DFT results

Compound	Symmetry	Method	HSE06 VBM valley splitting [meV]	Offset of the smallest direct gap above the band gap from the HSE06 hybrid functional with spin-orbit interaction [eV]
α-CsCl	-	HSE06 with spin-orbit coupling	0.000	0.00
TlCaBr3	R3c, rhombohedral	HSE06 with spin-orbit coupling	133	0.10
ordered Sn0.5Ge0.5S	Cm, monoclinic	HSE06 with spin-orbit coupling	27	0.08
Bi3O3(OH)F2	P1, triclinic	HSE06 with spin-orbit coupling	73	0.11
Cs3Sb7	Cm, monoclinic	HSE06 with spin-orbit coupling	0.000	0.18